HSE06 predicts that Y2MoO6 [I-42m, No. 121] (on the lattice of Lu2MoO6) has a computed band gap of 5.12 eV.
r²SCAN+SOC gives Ga3AlN3As [P3m1] (+3.6% shear strain between [1-100] and [11-20]) (remark: doubtful) an energy relative to the unstrained cell of 3.657 meV/atom.
HISS+SOC gives NiSe2 [P-3m1] (-1.2% biaxial strain in the (0001) plane) a density of states within about 0.2 eV of the Fermi level of 0.321 states/eV per atom and a mean Fermi velocity of 5.235 10⁵ m/s.
PBEsol predicts that InAl5N4P2 [P3m1] (on the lattice of GaAl5N4P2) has a density of states within about 0.4 eV of the Fermi level of 0.177 states/eV per atom.